Calculated properties

Formula  Space group  Theory  Result
Bi2 Cl1 O4 Tl1  P4/mmm, no. 123  r²SCAN shifted to the HSE06 gap  refractive index n (λ → ∞) 2.30; ε_∞ 5.29; real part of the complex refractive index at 589 nm 2.40; Δn(λ → ∞) 0.093; Δn(589 nm) 0.090; direct optical absorption onset E_onset at 1 μm⁻¹ 3.00 eV
Ba2 Ca1 Ga2 P4  C2/m, no. 12  r²SCAN+rVV10 shifted to the HSE06 gap  refractive index n (λ → ∞) 3.08; ε_∞ 9.47; real part of the complex refractive index at 589 nm 3.55; Δn(λ → ∞) 0.142; Δn(589 nm) 0.367; direct optical absorption onset E_onset at 1 μm⁻¹ 0.98 eV
Ba1 Cl8 Li2 Pt1  P1̄, no. 2  r²SCAN+rVV10 shifted to the HSE06 gap  refractive index n (λ → ∞) 1.96; ε_∞ 3.85; real part of the complex refractive index at 589 nm 2.06; Δn(λ → ∞) 0.072; Δn(589 nm) 0.090; direct optical absorption onset E_onset at 1 μm⁻¹ 2.89 eV
Ba1 C2 Co1 O6  P1̄, no. 2  r²SCAN+U shifted to the HSE06 gap  refractive index n (λ → ∞) 1.71; ε_∞ 2.91; real part of the complex refractive index at 589 nm 1.73; Δn(λ → ∞) 0.182; Δn(589 nm) 0.194; Abbe value 53
O8 Sr1 Te3  P4₂/m, no. 84  r²SCAN shifted to the HSE06 gap  refractive index n (λ → ∞) 2.14; ε_∞ 4.58; real part of the complex refractive index at 589 nm 2.21; Δn(λ → ∞) 0.187; Δn(589 nm) 0.229; Abbe value 21
C₁₂H₁₃ClO₄  P1̄, no. 2  r²SCAN+rVV10 shifted to the HSE06 gap  refractive index n (λ → ∞) 1.76; ε_∞ 3.11; real part of the complex refractive index at 589 nm 1.82; Δn(λ → ∞) 0.299; Δn(589 nm) 0.369; Abbe value 17
Ca3 Cu3 O16 P4  P2₁/c, no. 14  r²SCAN shifted to the HSE06 gap  refractive index n (λ → ∞) 1.69; ε_∞ 2.86; real part of the complex refractive index at 589 nm 1.72; Δn(λ → ∞) 0.089; Δn(589 nm) 0.103; Abbe value 35
Ag2 Fe1 I4  I4̄2m, no. 121  r²SCAN+U+rVV10 shifted to the HSE06 gap  refractive index n (λ → ∞) 2.09; ε_∞ 4.39; real part of the complex refractive index at 589 nm 2.19; Δn(λ → ∞) 0.003; Δn(589 nm) 0.008; Abbe value 14
SbSCl9  R-3m  r²SCAN+rVV10 shifted to the HSE06 gap  refractive index n (λ → ∞) 1.93; ε_∞ 3.73; real part of the complex refractive index at 589 nm 2.00; Δn(λ → ∞) 0.072; Δn(589 nm) 0.079; Abbe value 17
Ag1 O8 Pd1 S2  C2/m, no. 12  r²SCAN shifted to the HSE06 gap  refractive index n (λ → ∞) 2.56; ε_∞ 6.53; real part of the complex refractive index at 589 nm 2.26; Δn(λ → ∞) 0.941; Δn(589 nm) 0.216; direct optical absorption onset E_onset at 1 μm⁻¹ 1.31 eV
Cr1 H1 O8 Se3  P2₁/c, no. 14  r²SCAN+U shifted to the HSE06 gap  refractive index n (λ → ∞) 1.86; ε_∞ 3.47; real part of the complex refractive index at 589 nm 1.90; Δn(λ → ∞) 0.082; Δn(589 nm) 0.092; Abbe value 34
Cd1 Mg1 O2  Cm, no. 8  r²SCAN shifted to the HSE06 gap  refractive index n (λ → ∞) 1.90; ε_∞ 3.61; real part of the complex refractive index at 589 nm 2.01; Δn(λ → ∞) 0.025; Δn(589 nm) 0.022; direct optical absorption onset E_onset at 1 μm⁻¹ 2.46 eV
C₁₄H₁₆N₂O₆Zn  P2₁/c, no. 14  r²SCAN+rVV10 shifted to the HSE06 gap  refractive index n (λ → ∞) 1.71; ε_∞ 2.91; real part of the complex refractive index at 589 nm 1.74; Δn(λ → ∞) 0.176; Δn(589 nm) 0.196; Abbe value 33
α-Ti(HPO₄)₂·H₂O  -  r²SCAN+rVV10 shifted to the HSE06 gap  refractive index n (λ → ∞) 1.74; ε_∞ 3.03; real part of the complex refractive index at 589 nm 1.77; Δn(λ → ∞) 0.050; Δn(589 nm) 0.057; Abbe value 30
Cs1 Ir1 O4  C2/c, no. 15  r²SCAN shifted to the HSE06 gap  refractive index n (λ → ∞) 2.12; ε_∞ 4.51; real part of the complex refractive index at 589 nm 2.27; Δn(λ → ∞) 0.396; Δn(589 nm) 0.469; direct optical absorption onset E_onset at 1 μm⁻¹ 2.02 eV
NaC₃H₂O₃N₃·H₂O  P1̄, no. 2  r²SCAN+rVV10 shifted to the HSE06 gap  refractive index n (λ → ∞) 1.66; ε_∞ 2.74; real part of the complex refractive index at 589 nm 1.68; Δn(λ → ∞) 0.366; Δn(589 nm) 0.394; Abbe value 39